DFT (r2SCAN) run on Cu7Pd3 [C2/m] finished: bare intraband plasma frequency ħω_p = 6.26 eV, lowest bare plasma energy over all polarisations = 5.81 eV, −ε′/ε″ (633 nm) = 0.64, solar absorptivity of the opaque material = 32 %, visible light transmittance of a 10 nm film = 29 %, spectral extent of optical hyperbolicity = 0.00 eV
DFT (r2SCAN) run on Y2RhIr3Si4 [P-4m2] finished: bare intraband plasma frequency ħω_p = 4.03 eV, lowest bare plasma energy over all polarisations = 2.26 eV, first (lowest) plasmon energy = 19.66 eV, −ε′/ε″ (633 nm) = 0.16, solar absorptivity of the opaque material = 43 %, visible light transmittance of a 10 nm film = 30 %
DFT (r2SCAN) run on GaInAuCa [C2/m] finished: bare intraband plasma frequency ħω_p = 4.54 eV, lowest bare plasma energy over all polarisations = 4.04 eV, first (lowest) plasmon energy = 11.90 eV, −ε′/ε″ (633 nm) = 0.14, solar absorptivity of the opaque material = 39 %, visible light transmittance of a 10 nm film = 22 %
DFT (r2SCAN) run on Cr3GeC2 [P63/mmc] finished: bare intraband plasma frequency ħω_p = 3.51 eV, lowest bare plasma energy over all polarisations = 2.70 eV, first (lowest) plasmon energy = 12.67 eV, solar absorptivity of the opaque material = 45 %, visible light transmittance of a 10 nm film = 25 %, spectral extent of optical hyperbolicity = 0.00 eV
DFT (r2SCAN) run on Zn9Ni2Sr3 [Immm] finished: bare intraband plasma frequency ħω_p = 4.09 eV, lowest bare plasma energy over all polarisations = 3.43 eV, first (lowest) plasmon energy = 11.08 eV, −ε′/ε″ (633 nm) = 0.51, solar absorptivity of the opaque material = 32 %, visible light transmittance of a 10 nm film = 31 %
DFT (r2SCAN) run on BiSc6P2Te3 [C2/m] finished: bare intraband plasma frequency ħω_p = 2.26 eV, lowest bare plasma energy over all polarisations = 1.67 eV, first (lowest) plasmon energy = 16.68 eV, solar absorptivity of the opaque material = 60 %, visible light transmittance of a 10 nm film = 41 %, spectral extent of optical hyperbolicity = 0.22 eV
DFT (r2SCAN) run on BaCu2Ga2 [C2/c] finished: bare intraband plasma frequency ħω_p = 2.96 eV, lowest bare plasma energy over all polarisations = 2.60 eV, first (lowest) plasmon energy = 11.07 eV, −ε′/ε″ (633 nm) = 0.13, solar absorptivity of the opaque material = 44 %, visible light transmittance of a 10 nm film = 30 %
DFT (r2SCAN) run on GaZnPtRh [F-43m] finished: bare intraband plasma frequency ħω_p = 5.71 eV, first (lowest) plasmon energy = 19.03 eV, −ε′/ε″ (633 nm) = 0.08, solar absorptivity of the opaque material = 44 %, visible light transmittance of a 10 nm film = 33 %, interband ε2 averaged over 800–2500 nm = 20
DFT (r2SCAN) run on WScB2 [P2/c] finished: bare intraband plasma frequency ħω_p = 3.37 eV, lowest bare plasma energy over all polarisations = 3.20 eV, first (lowest) plasmon energy = 21.66 eV, solar absorptivity of the opaque material = 48 %, visible light transmittance of a 10 nm film = 24 %, spectral extent of optical hyperbolicity = 0.00 eV
DFT (r2SCAN) run on ZnRuFeW [F-43m] finished: bare intraband plasma frequency ħω_p = 2.28 eV, first (lowest) plasmon energy = 16.45 eV, solar absorptivity of the opaque material = 41 %, visible light transmittance of a 10 nm film = 16 %, interband ε2 averaged over 800–2500 nm = 45
DFT (r2SCAN) run on Ag9La2Ca [R-3m] finished: bare intraband plasma frequency ħω_p = 3.20 eV, lowest bare plasma energy over all polarisations = 2.65 eV, first (lowest) plasmon energy = 9.00 eV, −ε′/ε″ (633 nm) = 1.0, solar absorptivity of the opaque material = 29 %, visible light transmittance of a 10 nm film = 35 %
DFT (r2SCAN) run on Sn4GaNi3La2 [P-4m2] finished: bare intraband plasma frequency ħω_p = 4.11 eV, lowest bare plasma energy over all polarisations = 2.63 eV, first (lowest) plasmon energy = 13.85 eV, solar absorptivity of the opaque material = 46 %, visible light transmittance of a 10 nm film = 29 %, spectral extent of optical hyperbolicity = 0.00 eV